Computed values

r2SCAN run on AlGdCO [#166] finished: average Bader volume per Gd atom = 14.6 Å3, average Bader volume per Al atom = 4.9 Å3, average Bader volume per C atom = 21.3 Å3, average Bader volume per O atom = 14.5 Å3
r2SCAN run on Au5La [#216] finished: formation energy per atom = -0.5 eV per atom
r2SCAN run on MgRuGe [Pnma] finished: average Bader volume per Mg atom = 6.0 Å3, average Bader volume per Ru atom = 22.7 Å3, average Bader volume per Ge atom = 20.1 Å3
r2SCAN run on TaCoNiRu [Pmmm] finished: magnetisation μ0M = 0.34 T, P(EF) = -51 %
HSE06 run on BaCoO3 [Cmcm] finished: calculated smallest direct gap = 2.46 eV
HSE06 run on WK2F6 [#136] finished: calculated smallest direct gap = 2.19 eV
r²SCAN+SOC run on CoCrV2 [#123] finished: spin magnetization = 0.29 T
r²SCAN+rVV10 run on Eu2GeSe4 [#11] finished: separation of the two highest valence bands in the VBM spin channel = 0.00 eV, energy offset to the valence-band maximum of the other spin channel = 1.52 eV
r2SCAN run on AcBa2SbO6 [#148] finished: average Bader volume per Ba atom = 24.2 Å3, average Bader volume per Ac atom = 20.5 Å3, average Bader volume per Sb atom = 9.0 Å3, average Bader volume per O atom = 15.0 Å3
r2SCAN run on CrRh3Zn2 [Cmmm] finished: nearest-neighbour bond length d(Cr–Rh) = 2.57 Å, nearest-neighbour bond length d(Rh–Zn) = 2.58 Å
HSE06 run on C9H10ClNO2 [P-1] finished: calculated smallest direct gap = 2.98 eV, calculated band gap including spin-orbit coupling = 2.95 eV
r²SCAN+SOC run on HgBiLiF6 [#163] finished: valence-band spin splitting Δv = 0.00 meV, valence-band linear Rashba/Dresselhaus spin-splitting coefficient = 0.00 eV Å, conduction-band spin splitting = 0.00 meV, spin-splitting strength α in the conduction band = 0.00 eV Å
r²SCAN+rVV10 run on C2H18CdN2O12S2 [#2] finished: energy above the hull (EAH) = 53 meV per atom, crystal binding energy relative to isolated atoms = 3.91 eV per atom, mass per unit volume = 2.25 g cm⁻³
r²SCAN+rVV10 run on Sr2TlNaCl6 [#146] finished: average Bader volume per Na atom = 9.7 Å3, average Bader volume per Tl atom = 33.0 Å3, average Bader volume per Sr atom = 19.0 Å3, average Bader volume per Cl atom = 37.0 Å3
r2SCAN run on Ta2NaKO6 [#123] finished: formation energy per atom = -2.9 eV per atom
r²SCAN+rVV10 run on BaSI [#12] finished: me* (DOS) = 2.6 m₀, conduction-band effective DOS at 300 K = 1.1e+20 cm⁻³, energy separation to the next conduction band = 1.85 eV, valence-band hole effective mass = 1.3 m₀, hole density-of-states effective mass = 2.7 m₀, valence band effective density of states Nv at 300 K = 1.1e+20 cm⁻³
r2SCAN run on HfPdAgZn [F-43m] finished: n(Hf 5d) per atom summed over filled states = 3.2, occupied Hf 5d band center relative to the Fermi level = -2.61 eV, n(Pd 4d) per atom summed over filled states = 9.3, occupied Pd 4d band center relative to the Fermi level = -3.58 eV, n(Ag 4d) per atom summed over filled states = 9.7, occupied Ag 4d band center relative to the Fermi level = -5.76 eV
r2SCAN run on Mg6ZrBi [Amm2] finished: 450 nm reflectance = 63 %, 550 nm reflectance = 61 %, 633 nm reflectance = 64 %, 650 nm reflectance = 64 %
r2SCAN run on CrTlO4 [#62] finished: formation energy per atom = -1.5 eV per atom
r2SCAN run on Na5OsO6 [C2/m] finished: n(Os 5d) per atom summed over filled states = 4.8, occupied Os 5d band centre relative to the VBM = -6.25 eV, n(O 2p) per atom summed over filled states = 5.0, occupied O 2p band centre relative to the VBM = -3.24 eV
r2SCAN run on Pt3PdHf2 [#99] finished: formation energy per atom = -1.1 eV per atom
r2SCAN run on V2Mn3Si [Cmmm] finished: mean Bader charge on vanadium atoms = 0.65 e, mean Bader charge on manganese atoms = -0.14 e, mean Bader charge on silicon atoms = -0.86 e
r²SCAN+rVV10 run on MnSb4Se7 [#8] finished: energy above the hull (EAH) = 21 meV per atom, crystal binding energy relative to isolated atoms = 3.17 eV per atom, mass per unit volume = 5.63 g cm⁻³, formation energy with SOC = -0.368 eV per atom
r²SCAN+rVV10 run on Bi2Zr2Ba [#139] finished: Zr spin moment magnitude (with SOC) = 0.42 μB